First-principles data

With GGA-PBEsol, we obtain for Mg3HgZn2Te6 in P3m1, #156 a lowest optical phonon at the zone centre (negative if imaginary) of 17.15 cm⁻¹.
With r²SCAN, we obtain for SrCoO6Cl in P312, #149 a lowest optical phonon at the zone centre (negative if imaginary) of 127.9 cm⁻¹.
With GGA-PBEsol, we obtain for TaPd5 in Cmmm, #65 (+2.4% equibiaxial strain in (010), other strain components zero) a lowest optical phonon at the zone centre (negative if imaginary) of 88.95 cm⁻¹.
With HSE, we obtain for LiCaZnF6 in P312, #149 (in the LiSrZnF6 lattice) (remark: doubtful: the run may have ended in a false, metastable or unconverged electronic or spin state) a lowest optical phonon at the zone centre (negative if imaginary) of -366.0 cm⁻¹.
Calculations on Mg2AgAlSe4 in I-42m, #121 (biaxial ε_∥ = +2.4%, (001) plane) with r²SCAN yield a lowest optical phonon at the zone centre (negative if imaginary) of 48.37 cm⁻¹, a mean electronic relative permittivity of 5.059, a long-wavelength refractive index (mean over directions) of 2.249 and a birefringence (extraordinary less ordinary index) of -0.079.
Calculations on AuCN in P6mm, #183 with PET-OMAD-S+D3(BJ) (machine-learned potential) (remark: doubtful: it relaxed to a cell whose proportions differ from the given one's by over 8%) yield a lowest optical phonon at the zone centre (negative if imaginary) of 211.4 cm⁻¹.
Calculations on Mg3N2 in P63/mmc, #194 (biaxial ε_∥ = -2.25%, (0001) plane) with HSE yield a lowest optical phonon at the zone centre (negative if imaginary) of 140.4 cm⁻¹.
With GGA-PBEsol, we obtain for FeAlGe in P4/nmm (+2.25% shear strain between [110] and [001]) a lowest optical phonon at the zone centre (negative if imaginary) of 151.9 cm⁻¹.